crystal & symmetry & system & functional & remark & harmonic wavenumber shift Δν for ¹⁵N-for-¹⁴N substitution at the defect's nitrogen atom [cm^-1] & Δω$_{harm}$ (¹⁶O → ¹⁸O at an O site 3.03 Å from the defect N) [cm^-1] \\
\hline
cubic Y2O3 & Ia-3 & Ge on Y's site next to N on O's site, charge +1, C1 symmetry, local vibrational mode: the 2nd highest of 4, mainly a stretch of Ge-N & DFT-r2SCAN & its lab check passed, but had no case like this & -6.6 & -12.2 \\